Simulation summary

With Boltzmann equation in r²SCAN+U, we obtain for monoclinic Sm$_{2}$CoAlO$_{6}$ in No. 14 a mean lattice thermal conductivity in r2SCAN+U at 300 K of 7.75 W/(m K), a share of the lattice thermal conductivity that is tunnelling between modes at 300 K by the Boltzmann equation in r2SCAN+U of 6 %, a lattice thermal conductivity in its worst direction at 300 K by the Boltzmann equation in r2SCAN+U of 7.18 W/(m K), a ratio of the best direction's lattice thermal conductivity to the worst's at 300 K by the Boltzmann equation in r2SCAN+U of 1.14 and a mean width of the phonons, as a share of their frequency, in r2SCAN+U at 300 K of 1.8 %. With Boltzmann equation in r²SCAN+U, we obtain for double perovskite Ba$_{2}$MgWO$_{6}$ (temperature: 300) a mean lattice thermal conductivity in r2SCAN+U at 300 K of 7.50 W/(m K).